rhombohedral In5As2Sb3 (R3m)
functional: r2SCAN+D4
formation energy: -0.26 eV/atom

tetragonal PdKRbH2 (I4mm)
functional: MS2
remark: doubtful: it includes the strain energy of another functional's geometry
formation energy: -0.21 eV/atom

monoclinic Re3Nb2 (C2/m)
functional: HSE06
formation energy: -0.18 eV/atom

monoclinic Sn2Mg2PAs3 (C2)
functional: optB86b-vdW
formation energy: -0.31 eV/atom

trigonal CuCo2Ni3 (P-3m1)
functional: PET-OMat-S (machine-learned potential)
formation energy: 0.14 eV/atom

MgZrNi4 (F-43m)
functional: AM05
formation energy: -0.41 eV/atom

MnCrB2 (Amm2)
functional: PBEsol
formation energy: -0.54 eV/atom

trigonal Al2Cu2MgBa (P-3m1)
functional: LDA
formation energy: -0.19 eV/atom

tetragonal NiRhYB2C (I-4m2)
functional: PBEsol
formation energy: -0.64 eV/atom

tetragonal Al2GaBN4 (I-42m)
functional: AM05
remark: doubtful: it includes the strain energy of another functional's geometry
formation energy: -1.15 eV/atom

tetragonal NiMg5 (P4/mmm)
functional: r2SCAN
formation energy: -0.02 eV/atom

orthorhombic Ru2Nb2CN (Imm2)
functional: PET-OMAD-S (machine-learned potential)
formation energy: -0.25 eV/atom